Within RPBE, bcc Mo symmetric tilt Σ9 (221)/[11̄0] GB with Hf solute (one segregated atom for every 0.89 nm² of boundary) (remark: the same calculation in r2SCAN missed its lab check) is found to have a min E_seg vs. substitutional solute in bulk Mo (E_seg < 0: segregation favored) of -1.17 eV.